Calculated properties

Crystal & Space group & Case & Method & Remark & Result & lab value \\
\hline
RhPt2 & I4/mmm & neutral Rh vacancy, 27-atom cell, Pt-rich & PET-OMAD-S (machine-learned potential) & - & energy of formation 1.1 eV & - \\
In3AgPt2Y3 & P31m & - & HSE06 hybrid DFT & - & D(E) averaged from about 0.4 eV below to about 0.4 eV above EF 0.400 states/eV per atom & - \\
Pt2Ge & I4/mmm & Sb substituting for Ge, 1 in 8 & DFT (PBEsol) & - & D(E) averaged from about 0.4 eV below to about 0.4 eV above EF 0.279 states/eV per atom & - \\
Cu2Ca3 & P4/mbm & zinc replacing copper (Zn_{Cu}), site fraction 1/12 & HSE06 hybrid DFT & - & D(E) averaged from about 0.4 eV below to about 0.4 eV above EF 0.570 states/eV per atom & - \\
Ga3FeLa3Ge2 & P-62m & (10-10) face, 18.5-Å-thick slab & N12 & doubtful: it includes the strain energy of another functional's geometry & surface energy 0.9 J m-2 & - \\
Al2ZnNiIr2Zr3 & Amm2 & (010) face, 6.1-Å-thick slab & r2SCAN meta-GGA & - & mean NN distance 2.566 Å; slab thickness between the outermost nuclei 4.519 Å; shortest interatomic contact 2.453 Å & - \\
tetragonal strontium hafnate & I4/mcm & bromine replacing oxygen (Br_{O}) (6-fold site), site fraction 1/18 & HSE06 hybrid DFT & - & calculated largest Eg near the Fermi energy 5.385 eV; calculated energy gap between occupied and unoccupied states 0.000 eV & undoped SrHfO3 (cubic perovskite, Pm-3m): band gap = 6.1 eV \\
In6Ag4Au5 & Cm & - & DFT (PBEsol) & - & length of lattice vector a 7.736 Å; unit-cell edge length b 4.455 Å; lattice parameter c 19.25 Å & - \\